cubic Y2O3 (Ia-3), Al on Y's site, charge +2, spin 1, on the Y site with 6 O at a mean 2.28 Å, about C2 symmetry, nucleus: Y with 6 O at 2.22 to 2.43 Å, 2.24 Å from the atom with the most spin, mean of 2 alike; HSE06 (remark: the isotropic part lacks core polarization); ⁸⁹Y hyperfine A-tensor eigenvalue of smallest magnitude 4.32 MHz; intermediate-magnitude principal component of A(⁸⁹Y) 4.44 MHz; ⁸⁹Y HFC principal value (largest in magnitude) 4.61 MHz
w-aluminum nitride, defect pair of substitutional Li on the Al site and substitutional Y on the Al site, charge -1, spin 1/2, about Cs symmetry, nucleus: Y with 5 N at 2.15 to 2.70 Å, part of the defect, 2.16 Å from the atom with the most spin; HSE06 (remark: the isotropic part lacks core polarization); ⁸⁹Y hyperfine A-tensor eigenvalue of smallest magnitude -2.32 MHz; intermediate-magnitude principal component of A(⁸⁹Y) -2.86 MHz; ⁸⁹Y HFC principal value (largest in magnitude) -19.9 MHz
α-quartz germanium dioxide (P3121), defect pair of substitutional Y on the Ge site and substitutional Y on the Ge site, charge -1, spin 1/2, about C1 symmetry, nucleus: Y with 7 O at 2.09 to 3.01 Å, part of the defect, 4.74 Å from the atom with the most spin; HSE06 (remark: this charge is never the stable one; the isotropic part lacks core polarization); ⁸⁹Y hyperfine A-tensor eigenvalue of smallest magnitude -1.19 MHz; intermediate-magnitude principal component of A(⁸⁹Y) -1.21 MHz; ⁸⁹Y HFC principal value (largest in magnitude) -2.43 MHz